Simulation summary

When Na5YW4O16 (I4_1/a, tetragonal) is calculated with DFT (r2SCAN), the dNN(W–O) is 1.76 angstrom, the dNN(Na–O) is 2.29 angstrom and the dNN(Y–O) is 2.36 angstrom.
We ran DFT (r2SCAN) on HfRhIr2 (P4/mmm, tetragonal) and found that its dNN(Hf–Rh) is 2.78 angstrom and its NN Ir–Ir separation is 2.78 angstrom.
When TlU2O6 (Imma, orthorhombic) is calculated with r2SCAN+U, the dNN(U–O) is 2.07 angstrom and the dNN(Tl–O) is 2.57 angstrom.
We ran DFT (r2SCAN) on ScHfTaO6 (P4_2nm, tetragonal) and found that its dNN(Ta–O) is 1.99 angstrom, its dNN(Hf–O) is 2.08 angstrom and its dNN(Sc–O) is 2.10 angstrom.
When radon tetrafluoride (RnF4) (P2_1/c, monoclinic) is calculated with r2SCAN+rVV10, the dNN(Rn–F) is 2.04 angstrom.
When VBrCl (P3m1, trigonal) is calculated with r2SCAN+U+rVV10, the dNN(V–Cl) is 2.52 angstrom and the dNN(V–Br) is 2.63 angstrom.
When W2Fe21P6 (Fm-3m) is calculated with DFT (r2SCAN), the dNN(Fe–P) is 2.20 angstrom, the NN Fe–Fe separation is 2.40 angstrom and the dNN(W–Fe) is 2.41 angstrom.
When TaSe2Br2 (P-1) is calculated with r2SCAN+rVV10, the NN Se–Se separation is 2.30 angstrom, the dNN(Ta–Se) is 2.61 angstrom and the dNN(Ta–Br) is 2.75 angstrom.
We ran DFT (r2SCAN) on CaPd4ZnGa2 (R-3m, rhombohedral) and found that its dNN(Pd–Zn) is 2.45 angstrom, its dNN(Pd–Ga) is 2.55 angstrom and its dNN(Ca–Pd) is 3.03 angstrom.
When lanthanum sulfide (La2S3) (R-3c, rhombohedral) is calculated with r2SCAN+rVV10, the dNN(La–S) is 2.85 angstrom.
When PtBe12 (I4/mmm, tetragonal) is calculated with DFT (r2SCAN), the NN Be–Be separation is 2.09 angstrom and the dNN(Pt–Be) is 2.52 angstrom.
We ran r2SCAN+rVV10 on K3FeS3 (P2_1/c, monoclinic) and found that its dNN(Fe–S) is 2.24 angstrom and its dNN(K–S) is 3.07 angstrom.
We ran r2SCAN+rVV10 on Rb2CdCl3F (Immm, orthorhombic) and found that its dNN(Cd–F) is 2.21 angstrom, its dNN(Cd–Cl) is 2.58 angstrom and its dNN(Rb–Cl) is 3.24 angstrom.
When ordered Ni3Ge0.75Si0.25 (P4/mmm, tetragonal) is calculated with DFT (r2SCAN), the NN Ni–Ni separation is 2.44 angstrom, the dNN(Ni–Si) is 2.44 angstrom and the dNN(Ni–Ge) is 2.49 angstrom.
When NiRhZnIn (F-43m, cubic) is calculated with DFT (r2SCAN), the dNN(Ni–In) is 2.65 angstrom and the dNN(Rh–Zn) is 2.65 angstrom.
We ran r2SCAN+rVV10 on Y8AgGe3Te4 (R-3m, rhombohedral) and found that its dNN(Y–Ge) is 2.89 angstrom, its dNN(Y–Ag) is 2.98 angstrom and its dNN(Y–Te) is 3.06 angstrom.